Calculated properties

clean (100) surface of MgO, Ga atom (bonded to 3 C, and to O of the surface) of intact adsorbed GaEt3, surface coverage 0.71 nm⁻² by r²SCAN+rVV10 → smallest bond length d(Ga–C) 2.00 angstrom, Ga-C bond length (max) 2.03 angstrom, bond length between adsorbate Ga and surface O 2.06 angstrom, height along the surface normal, measured from the adsorbate-free slab's topmost heavy atom 2.2 angstrom